crystal; theory; remark; E_form (neutral, W-rich, hcp Ti reservoir) [eV]; E_form (neutral, S-rich, hcp Ti reservoir) [eV]
Ti substituting for W in an isolated 2H-WS2 monolayer biaxially stretched by 2%; r²SCAN+rVV10; "a lower bound, as the guest's own compounds aren't counted; not checked against measurements"; -0.91; -3.42